Simulation summary

Q: What does hybrid DFT (HSE06) give for Al4 Ga1 In3 N6 P2 in Cm (remark: doubtful: it includes the strain energy of another functional's geometry)?
A: The energy of mixing from Ga2Al2N3P and In2Al2N3P in the Cmm2 structure is 15.53 meV/atom.